Cs4Fe2S5 [P-1] by r²SCAN+rVV10 → mean Bader charge (Cs) 0.80 e, mean Bader charge (Fe) 1.15 e, mean Bader charge (S) -1.10 e
RbInTe2 [I4/mcm] by r²SCAN+rVV10 → mean Bader charge (Rb) 0.78 e, mean Bader charge (In) 0.83 e, mean Bader charge (Te) -0.81 e
rubidium yttrium scandium selenide Rb3Y2ScSe6 [C2/m] by r²SCAN+rVV10 → mean Bader charge (Rb) 0.78 e, mean Bader charge (Y) 1.97 e, mean Bader charge (Sc) 1.84 e, mean Bader charge (Se) -1.36 e
YCrW2O8 [P2/c] by r²SCAN+U → mean Bader charge (Y) 2.28 e, mean Bader charge (Cr) 1.89 e, mean Bader charge (W) 2.89 e, mean Bader charge (O) -1.25 e